Calculated properties

Q: What does B2GP-PLYP-D3(BJ)//ωB97X-D3(BJ) give for the dissociation of gaseous Ge$_2$H$_4$ into two GeH$_2$ fragments (parent molecule: digermene) (remark: not checked against measurements)?
A: The bond dissociation energy (BDE) at 0 K is 1.93 eV.

Q: What does harmonic transition-state theory on rev-vdW-DF2 give for the reaction Ru(acac)2* → Ru(CH3C(O)CC(CH3)O)(acac)* + H* on Al-terminated RuAl(100) (acac: acetylacetonate) (remark: this method missed its lab check on barriers; the barrier may be too low, as DFT didn't follow the whole path)?
A: The decadic logarithm of the forward rate coefficient in s⁻¹ at 200 °C is -6.0, the decadic logarithm of the forward rate coefficient in s⁻¹ at 300 °C is -2.6, the decadic logarithm of the forward rate coefficient in s⁻¹ at 400 °C is -0.2 and the log10 of the reverse reaction rate per site in s⁻¹ at unit coverages and 300 °C is -4.3.

Q: What does PBEsol ΔSCF on HSE06 geometries give for a C atom (bonded to 4 Si at 1.87 to 1.91 Å; 4.9 Å from the defect's centre; 3.8 Å into the 4H-SiC from the interface at the Si face (0001) of 4H-SiC) at interstitial H (charge -1; 7.1 Å into the 4H-SiC from the interface at the C face (000-1) of 4H-SiC) in a stack of nitrided SiO$_2$ film on the polar 4H-SiC surfaces (remark: atoms' shifts narrowly missed their lab check; one small model of the interface)?
A: The XPS binding-energy shift of C 1s from the same atom's defect-free value is -0.28 eV, the initial-state contribution to the C 1s core-level shift relative to the same atom without the defect is -0.29 eV and the final-state term of ΔE$_B$(C 1s) relative to the same atom in the defect-free model is 0.01 eV.

Task: estimate the rev-vdW-DF2 result for the reaction O2* → 2 O* on Ni/Si-terminated NiSi(010) (axes b < a < c) (remark: not checked against measurements).
Answer: reaction energy at infinite separation of the adsorbed species -4.03 eV

Task: estimate the LAK + Landauer transport result for the (102) twin boundary in C54 TiSi2 (with a the shortest axis and c the longest) (remark: the same calculation in r2SCAN missed its lab check on pure metals' clean boundaries; may not be converged).
Answer: area-normalized resistance 1.69 fΩ m², 1 − T̄ (T̄ = mean electron transmission probability) 50.8 % and Landauer conductance divided by cross-sectional area 0.3013 ×10¹⁵ S/m²

Q: What does PBE0-D3(BJ)//ωB97X-D3(BJ) give for the gas-phase ion-pair formation e⁻ + Si2H5Cl → SiH2Cl⁻ + SiH3⁺ + e⁻ (parent molecule: chlorodisilane) (remark: not checked against measurements)?
A: The thermochemical threshold at 0 K is 9.62 eV.

Q: What does r2SCAN with HSE06 band edges give for an Y$_{\mathrm{In}}$ center in bixbyite In$_2$O$_3$ (on the 24d site with 6 O neighbours at a mean 2.19 Å, in the growth that favours it most, with chemical potentials relative to the elements of -5.08 eV for Y and -0.02 eV for In) (remark: not checked against measurements)?
A: The defect formation energy of the 0 charge state for E$_F$ at the valence band edge is 0.32 eV and the midgap formation energy is 0.32 eV.

Q: What does DFT (r2SCAN) give for the (P$_{\mathrm{Si}}$ + B$_{\mathrm{Si}}$) complex in α-quartz O$_2$Si (charge +1, C1 symmetry, local vibrational mode: the 2nd highest of 2, in a phonon gap) (remark: its lab check passed, but had no case like this)?
A: The ω$_{harm}$ is 994 cm^-1, the harmonic LVM frequency for ¹⁰B instead of ¹¹B at the defect B site is 997 cm^-1 and the harmonic frequency ω with an O atom 1.45 Å away from the defect's B labeled as ¹⁸O instead of ¹⁶O is 958 cm^-1.

Q: What does rev-vdW-DF2 on r2SCAN+rVV10 geometries give for one Au adatom on unsupported graphene with a hexagonal hexavacancy, one whole carbon ring taken out (remark: the same calculation in r2SCAN+rVV10 missed its lab check)?
A: The E$_{ads}$ at the most favorable site, referenced to the isolated atom, positive for binding is 6.13 eV and the energy of the lowest-energy site referenced to the adatom on the pristine sheet is -5.76 eV.

Q: What does r2SCAN+rVV10 give for SiHMe3 adsorbed on Si(100)-(2×1), with one H on each dimer atom (coverage 0.85 per nm², intact)?
A: The q$_{ads}$ (Bader, net) is -0.01 e and the shift in the local vacuum level above the surface upon adsorption is -0.18 eV.

Q: What does PBEsol ΔSCF on r2SCAN+rVV10 geometries give for a P atom (bonded to 3 H, and to Al of the surface) of intact adsorbed PH3 on Al$_2$O$_3$(0001) (α phase, clean surface) (coverage 0.73 per nm²) (remark: its lab check passed, but had no case like this)?
A: The E$_B$(P 2p3/2) (adsorbate-free surface E$_{vac}$ = 0, calibrated to one experimental line) is 137.65 eV.

Q: What does r2SCAN+rVV10 give for monolayer SnSe (SnS type) (relaxed from a polar start) (remark: not checked against measurements)?
A: The valence band maximum relative to the vacuum above (at 0.78 of the way from Γ to X) is -4.639 eV and the vacuum-aligned CBM at fractional position 0.80 along Γ→Y (top-side vacuum reference) is -3.263 eV.